Computed values

rhombohedral LiAsO₃ in R-3c, no. 167 | DFT-LDA (remark: doubtful: it includes the strain energy of another functional's geometry) | E_f -1.58 eV/atom
hexagonal potassium sodium telluride (K₅NaTe₃) in P-62m, no. 189 | SevenNet-0 (machine-learned potential) | E_f -0.94 eV/atom
monoclinic BiSbTe₃ in P2/m, no. 10 | MACE-MPA-0 (machine-learned potential) (remark: doubtful: it includes the strain energy of another functional's geometry) | E_f -0.21 eV/atom
ScFeGe in P-62m, spins ferromagnetic | GGA-PBE | E_f -0.55 eV/atom
tetragonal Mn-Pd-Ni compound Mn₂Pd₃Ni₃ in P-4m2, no. 115 | r2SCAN meta-GGA (remark: doubtful: it includes the strain energy of another functional's geometry) | E_f -0.26 eV/atom
trigonal Nb₂TaCN₂ in P3m1, no. 156 | RPBE (remark: doubtful: it includes the strain energy of another functional's geometry) | E_f -0.75 eV/atom
rhombohedral lanthanum bismuth ruthenium oxide (LaBi₂RuO₆) in R3, no. 146 | GGA-PBE | E_f -1.54 eV/atom
trigonal yttrium scandium gallium nitride (YScGaN₃) in P3m1, no. 156 | r2SCAN meta-GGA (remark: doubtful: it includes the strain energy of another functional's geometry) | E_f -1.37 eV/atom
monoclinic SnSiO₄ in P2, no. 3 | GGA-PBEsol | E_f -2.05 eV/atom
cubic cesium mercury bromide (CsHgBr₃) in Pm-3m, no. 221 | PET-OMat-S+D3(BJ) (machine-learned potential) | E_f -1.26 eV/atom
PbVAlO4 in Cmce | PBE+U | E_f -2.48 eV/atom
tetragonal Pb₅STe₄ in I4/mmm, no. 139 | revTPSS (remark: doubtful: it includes the strain energy of another functional's geometry) | E_f -0.38 eV/atom
hexagonal Na₂NBr in P-6m2, no. 187 | DFT-LDA | E_f -1.05 eV/atom
Sc6InN7 in R-3m | GGA-PBE (remark: doubtful: it includes the strain energy of another functional's geometry) | E_f -1.81 eV/atom
hexagonal Ag-In compound Ag₂In in P6₃/mmc, no. 194 | LAK (remark: doubtful: it includes the strain energy of another functional's geometry) | E_f 0.05 eV/atom
orthorhombic CsAsBr₄ in Cmmm, no. 65 | SCAN (remark: doubtful: it includes the strain energy of another functional's geometry) | E_f -1.04 eV/atom
In5BN6 in Cm | GGA-PBE | E_f 0.12 eV/atom
orthorhombic palladium tin silicide (Pd₂SnSi) in Pmn2₁, no. 31 | r2SCAN meta-GGA | E_f -0.49 eV/atom
TiRuNiAl in P4mm | GGA-PBE (remark: doubtful: it includes the strain energy of another functional's geometry) | E_f -0.65 eV/atom
tetragonal Mn-Cu-Cd-Al compound Mn₃Cu₃CdAl₅ in P4mm, no. 99 | MACE-MPA-0 (machine-learned potential) | E_f -0.18 eV/atom
rhombohedral hafnium zirconium titanium selenide (HfZrTiSe₆) in R3, no. 146 | PBE+D3(BJ) | E_f -1.25 eV/atom
orthorhombic Cs₂Au₂Br₃Cl₃ in Fmm2, no. 42 | PET-OMAD-S (machine-learned potential) | E_f -1.05 eV/atom
tetragonal K₅Cl₄I in P4/mmm, no. 123 | GGA-PBE | E_f -1.77 eV/atom
monoclinic tin silicide (Sn₇Si) in Cm, no. 8 | DFT-LDA (remark: doubtful: it includes the strain energy of another functional's geometry) | E_f 0.08 eV/atom
trigonal magnesium zinc cadmium telluride (Mg₃Zn₂CdTe₆) in P31m, no. 157 | MACE-MPA-0 (machine-learned potential) | E_f -0.69 eV/atom
wurtzite AlSb in P63mc | GGA-PBEsol | E_f -0.12 eV/atom [experiment: AlSb (sphalerite, F-43m): formation enthalpy -12.44 kcal/mol (298 K, extrapolated from 800 K with constant ΔCp, solid-electrolyte emf)]
rhombohedral ZrMoCN in R3m, no. 160 | SCAN (remark: doubtful: it includes the strain energy of another functional's geometry) | E_f -0.83 eV/atom
C15 CaAl₂ in Fd-3m, no. 227 | MACE-MPA-0 (machine-learned potential) | E_f -0.34 eV/atom [experiment: formation enthalpy -100 kJ/mol, or -0.346 eV/atom]
monoclinic molybdenum platinum sulfide (MoPtS₄) in P2/m, no. 10 | rev-vdW-DF2 | E_f -0.46 eV/atom
TiTa2Pd5Ni4 in I4/mmm | GGA-PBE | E_f -0.43 eV/atom
Ir3Ni5Ge2Si6 in Pm | GGA-PBE | E_f -0.50 eV/atom
ScSbSeTe₂, free-standing 2D crystal | LAK | E_f -0.73 eV/atom